orthorhombic CuRb₃I₂ (space group Immm), +1% biaxial strain in the (001) plane
functional: SG4
volume: 48.6 Å³/atom

monoclinic Cu₂SiSe₃ (space group Cc)
functional: PET-OMat-S (machine-learned potential)
volume: 21.3 Å³/atom